Computed values

| Formula | Case | Method | Remark | Result |
|---|---|---|---|---|
| bare β-Si3N4(10-10) | Cl atom (in Cl2Hf; bonded to Hf, and to Si of the surface) of reacted HfCl4 (split into Cl2Hf (on N and Si) and 2 × Cl (on Si)), coverage 0.76 per nm² | r2SCAN on r2SCAN+rVV10 geometries | other products may be lower | Bader charge of Cl (ground state) -0.72 e; Bader charge of Cl (with the core hole, counting its charge) -0.01 e; adsorbate's gain of Bader electrons with the core hole (which overstates the charge transfer) 0.29 |
| α-Ge | yttrium on a lattice site | HSE06 | - | distance from the Y atom to its nearest neighbour, Ge (charge 0) 2.75 Å; displacement of the Y atom from the lattice site (charge 0) 1.10 Å; distance from the Y atom to its nearest neighbour, Ge (charge -1) 2.79 Å; displacement of the Y atom from the lattice site (charge -1) 1.15 Å |
| Al substituting for Co at the coincidence interface of Si-terminated CoSi2(111) with N-terminated WC-type TaN(0001) | solute coverage 1 atom per 0.86 nm², 7:12 coincidence cell, 10.9° rotation, TaN strained -2.2% and -2.2% | RPBE | the same calculation in r2SCAN missed its lab check; an idealized interface, with no sites tried inside the TaN; a lower structure may exist; the clean interface may be only metastable; the conductor would break within itself first; the fracture surfaces are metastable | Rice-Wang change in the work of separation per solute atom (negative if embrittling) (solute on the CoSi2 fracture surface) 0.56 eV |
| gaseous GaCl(NEtMe) | name: chloro(ethylmethylamido)gallium | B2GP-PLYP-D3(BJ)//ωB97X-D3(BJ) | not checked against measurements; the ion is at best metastable | adiabatic ionization energy 6.91 eV |
| an adlayer of AlF on Al/Ir-terminated IrAl(110) | 1.02 nm² cell | RPBE//rev-vdW-DF2 | not checked against measurements; the surface itself rearranges | mean adsorption energy per adsorbate (negative if bound) (13.7 per nm²) -1.73 eV |
| methylated amorphous SiO2 (a model of SiOCH), with 2.8 Si-CH3 and 1.4 OH per nm² | reaction O-H* + IMe → O* and (IMe·H)* (IMe = 1,3-dimethylimidazol-2-ylidene), 1.45 nm² cell, gas at 10 Pa | transition-state theory on ωB97M-V//r2SCAN+rVV10 | r2SCAN+rVV10 missed its lab check on sticking probabilities; one patch of a glass that a learned potential made; the product can fall back, so it assumes a further step that takes 1 s; the slab may have a lower form | log10 of the net rate per site in s⁻¹, ignoring competing reactions (150 °C) 0.5; log10 of the net rate per site in s⁻¹, ignoring competing reactions (250 °C) -2.1; log10 of the net rate per site in s⁻¹, ignoring competing reactions (350 °C) -3.9; log10 of the net rate per site in s⁻¹, ignoring competing reactions (450 °C) -5.3 |
| low-density amorphous structure of InGaZnO4 at 4.75 grams per cubic centimetre | O atom (bonded to 2 In, 1 Ga and 1 Zn at 1.89 to 2.40 Å), non-defective cell, melt-quench realization 1 | r2SCAN with semicore states | such values missed their lab check; a learned potential made the glass | quadrupole coupling C_Q of ¹⁷O -2.91 MHz |
| one Rh adatom on freestanding monolayer h-BN with a single V_B, in-plane lattice expanded by 2% biaxially | - | RPBE on r2SCAN+rVV10 geometries | not checked against measurements; leaving the opening costs more | barrier to pass through the sheet from where it lands 2.26 eV |